Computed values

Q: What does r²SCAN + SOC give for free holes in orthorhombic BaCaMgTe3 [Cmcm]?
A: The highest power factor over relaxation time (with a coefficient of at least 100 microvolt per K, 300 K) is 5.1 ×10¹⁰ W/(m K² s).

Q: What does r²SCAN + SOC give for Sn5TeSe4 [C2/m] (remark: The undoped crystal's own electrons and holes change the coefficient by 10 μV/K or more up to 10¹⁸ per cm³ at 300 K, up to 10¹⁹ at 600 K and up to 10²⁰ at 900 K, and the second set's often at heavier doping and lower temperature too. Those values, of which some even have their sign reversed, hang on the gap, and on giving electrons and holes the same relaxation time. r2SCAN usually makes a gap too narrow. HSE06 gives these bands a gap of 0.14 eV)?
A: The undoped Seebeck coefficient with scattering by density of states (300 K) is 71 μV/K, the undoped Seebeck coefficient with scattering by density of states (600 K) is 72 μV/K and the undoped Seebeck coefficient with scattering by density of states (900 K) is 61 μV/K.

Q: What does r²SCAN give for tetragonal Ba2SrSn2O7 [I4/mmm] (remark: without LO-TO splitting)?
A: The top optical phonon is 746 cm-1.

Task: estimate the r²SCAN + SOC result for free holes in monoclinic Ba2ScTaS6 [P21/c] (remark: The undoped crystal's own electrons and holes change the coefficient by 10 μV/K or more up to 10¹⁹ per cm³ at 900 K, and the second set's often at heavier doping and lower temperature too. Those values, of which some even have their sign reversed, hang on the gap, and on giving electrons and holes the same relaxation time. r2SCAN usually makes a gap too narrow. HSE06 gives these bands a gap of 1.47 eV).
Answer: Seebeck coefficient at 300 K (doping 1e+18 per cm³) 669 μV/K, Seebeck coefficient at 300 K (doping 1e+19 per cm³) 472 μV/K, Seebeck coefficient at 300 K (doping 1e+20 per cm³) 282 μV/K and Seebeck coefficient at 300 K (doping 1e+21 per cm³) 115 μV/K

Q: What does r²SCAN give for orthorhombic BeSiAsP [I212121]?
A: The rms displacement at 298 K (As, a) is 0.072 Å, the rms displacement at 298 K (As, b) is 0.073 Å, the rms displacement at 298 K (As, c) is 0.073 Å, the rms displacement at 298 K (P, a) is 0.074 Å, the rms displacement at 298 K (P, b) is 0.074 Å and the rms displacement at 298 K (P, c) is 0.074 Å.

Q: What does HSE06 + SOC give for n-type carriers in monoclinic Cd3Se2S [Cc]?
A: The Seebeck coefficient at 600 K (doping 1e+18 per cm³) is -326 μV/K, the Seebeck coefficient at 600 K (doping 1e+19 per cm³) is -148 μV/K and the Seebeck coefficient at 600 K (doping 1e+20 per cm³) is -45 μV/K.

Q: What does PBEsol + SOC give for hexagonal Zr2CSb [P63/mmc]?
A: The highest phonon energy is 68 meV.

Task: estimate the r²SCAN+U result for V2SiO5 [Fddd] (at 300 K).
Answer: frequency below which heat is carried (50%) 124 cm-1 and frequency below which heat is carried (90%) 257 cm-1

Task: estimate the r²SCAN+U result for triclinic CuFeP2O7 [P1].
Answer: mean phonon frequency 468 cm-1, Debye temperature of the mean phonon frequency 897 K, widest phonon gap 195 cm-1, zero point energy 87.0 meV/atom and isochoric specific heat at 298 K 0.628 J/(g K)

Q: What does r²SCAN give for monoclinic CsNa2Be6(BO3)5 [C2]?
A: The powder d is 0.39 pm/V, the largest d with pump and harmonic polarised alike is 0.63 pm/V and the Miller ratio is 0.139 pm/V.

Task: estimate the r²SCAN+rVV10 result for monoclinic hafnium trisulphide [P21/m].
Answer: rms displacement along one axis at 298 K (Hf) 0.077 Å and rms displacement along one axis at 298 K (S) 0.094 Å

Task: estimate the r²SCAN result for YAsSe [Pnma].
Answer: vibrational free energy (50 K) 27 meV/atom, vibrational free energy (100 K) 23 meV/atom, vibrational free energy (200 K) 3 meV/atom, vibrational free energy (298 K) -29 meV/atom, vibrational free energy (600 K) -169 meV/atom and vibrational free energy (1000 K) -414 meV/atom